Calculated properties

single gas-phase pair of neutral N and Rh atoms, lowest state identified, spin-unrestricted SCF
functional: scalar-relativistic r²SCAN
⟨S²⟩ value at R = 0.45 Å: 2.04
⟨S²⟩ value at R = 0.5 Å: 2.01
⟨S²⟩ value at R = 0.6 Å: 2.01
⟨S²⟩ value at R = 0.7 Å: 0.00
⟨S²⟩ value at R = 0.8 Å: 0.00
⟨S²⟩ value at R = 0.9 Å: 0.00

single gas-phase pair of neutral Lu and Os atoms, lowest state identified, spin-unrestricted SCF
functional: scalar-relativistic r²SCAN
⟨S²⟩ value at R = 0.45 Å: 1.77
⟨S²⟩ value at R = 0.5 Å: 1.76
⟨S²⟩ value at R = 0.6 Å: 0.75
⟨S²⟩ value at R = 0.7 Å: 0.75
⟨S²⟩ value at R = 0.8 Å: 0.75
⟨S²⟩ value at R = 0.9 Å: 0.75

single gas-phase pair of neutral Li and Cu atoms, lowest state identified, spin-unrestricted SCF
functional: scalar-relativistic r²SCAN
⟨S²⟩ value at R = 0.3 Å: 2.00
⟨S²⟩ value at R = 0.35 Å: 2.00
⟨S²⟩ value at R = 0.4 Å: 2.00
⟨S²⟩ value at R = 0.45 Å: 2.00
⟨S²⟩ value at R = 0.5 Å: 2.00
⟨S²⟩ value at R = 0.6 Å: 0.00

single gas-phase pair of neutral Ga and Pt atoms, lowest state identified, spin-unrestricted SCF
functional: scalar-relativistic r²SCAN
⟨S²⟩ value at R = 0.35 Å: 3.75
⟨S²⟩ value at R = 0.4 Å: 3.75
⟨S²⟩ value at R = 0.45 Å: 3.75
⟨S²⟩ value at R = 0.5 Å: 0.76
⟨S²⟩ value at R = 0.6 Å: 0.76
⟨S²⟩ value at R = 0.7 Å: 0.76

an isolated pair of neutral Ti and Sr atoms, lowest electronic state found, spin-unrestricted
functional: scalar-relativistic r²SCAN
⟨S²⟩ value at R = 2 Å: 6.08
⟨S²⟩ value at R = 2.2 Å: 6.21
⟨S²⟩ value at R = 2.4 Å: 6.34
⟨S²⟩ value at R = 2.6 Å: 6.43

an isolated pair of neutral Zn and Ge atoms, lowest electronic state found, spin-unrestricted
functional: scalar-relativistic r²SCAN
⟨S²⟩ value at R = 0.6 Å: 0.00
⟨S²⟩ value at R = 0.7 Å: 0.00
⟨S²⟩ value at R = 0.8 Å: 0.00
⟨S²⟩ value at R = 0.9 Å: 2.01
⟨S²⟩ value at R = 1 Å: 2.01
⟨S²⟩ value at R = 1.1 Å: 2.01

single gas-phase pair of neutral Ru and Te atoms, lowest state identified, spin-unrestricted SCF
functional: scalar-relativistic r²SCAN
⟨S²⟩ value at R = 0.8 Å: 2.01
⟨S²⟩ value at R = 0.9 Å: 2.01
⟨S²⟩ value at R = 1 Å: 2.01
⟨S²⟩ value at R = 1.1 Å: 2.01
⟨S²⟩ value at R = 1.2 Å: 2.04
⟨S²⟩ value at R = 1.3 Å: 2.07

single gas-phase pair of neutral Ca and Tc atoms, lowest state identified, spin-unrestricted SCF
functional: scalar-relativistic r²SCAN
⟨S²⟩ value at R = 0.6 Å: 0.75
⟨S²⟩ value at R = 0.7 Å: 0.75
⟨S²⟩ value at R = 0.8 Å: 0.75
⟨S²⟩ value at R = 0.9 Å: 0.76
⟨S²⟩ value at R = 1 Å: 0.75
⟨S²⟩ value at R = 1.1 Å: 0.75

an isolated pair of neutral Mn and In atoms, lowest electronic state found, spin-unrestricted
functional: scalar-relativistic r²SCAN
⟨S²⟩ value at R = 2.2 Å: 7.02
⟨S²⟩ value at R = 2.4 Å: 6.71
⟨S²⟩ value at R = 2.6 Å: 6.82

single gas-phase pair of neutral Se and Rh atoms, lowest state identified, spin-unrestricted SCF
functional: scalar-relativistic r²SCAN
⟨S²⟩ value at R = 0.7 Å: 0.76
⟨S²⟩ value at R = 0.8 Å: 0.76
⟨S²⟩ value at R = 0.9 Å: 0.75
⟨S²⟩ value at R = 1 Å: 3.76
⟨S²⟩ value at R = 1.1 Å: 3.76
⟨S²⟩ value at R = 1.2 Å: 3.76

single gas-phase pair of neutral Br and Pb atoms, lowest state identified, spin-unrestricted SCF
functional: scalar-relativistic r²SCAN
⟨S²⟩ value at R = 1.4 Å: 0.76
⟨S²⟩ value at R = 1.5 Å: 0.76
⟨S²⟩ value at R = 1.6 Å: 0.76
⟨S²⟩ value at R = 1.8 Å: 0.76
⟨S²⟩ value at R = 2 Å: 0.75
⟨S²⟩ value at R = 2.2 Å: 0.75

an isolated pair of neutral Be and Ir atoms, lowest electronic state found, spin-unrestricted
functional: scalar-relativistic r²SCAN
⟨S²⟩ value at R = 0.45 Å: 0.75
⟨S²⟩ value at R = 0.5 Å: 0.75
⟨S²⟩ value at R = 0.6 Å: 0.75
⟨S²⟩ value at R = 0.7 Å: 0.75
⟨S²⟩ value at R = 0.8 Å: 0.75
⟨S²⟩ value at R = 0.9 Å: 0.75